Calculated properties

Within PET-MAD-S 1.6 (machine-learned potential), Al₃BNP₃ in Cm, no. 8 is found to have a volume of 15.6 Å³/atom. ordered Sn₀.₄Ge₀.₆S₀.₂Te₀.₈ in C2/m, no. 12 was studied in r²SCAN, where its volume equals 27.5 Å³/atom.